{"compound": "Ga₂ZnIr₂RuGe₂", "space_group": "Pnn2", "method": "GGA-PBEsol", "ΔEf [eV atom⁻¹]": -0.4}